Calculated properties

We ran DFT (PBEsol) on SnPt3S3Se3Te2 in #6 (remark: doubtful: the cell and its end members may not have kept one structure) and found that its energy of mixing from Pt4S3Se3Te2 and Sn4S3Se3Te2 in the Pm structure is 15.31 meV/atom. We ran DFT (PBEsol) on Sn2Pt2S3Se3Te2 in #6 (remark: doubtful: the cell and its end members may not have kept one structure) and found that its energy of mixing from Pt4S3Se3Te2 and Sn4S3Se3Te2 in the Pm structure is -19.52 meV/atom.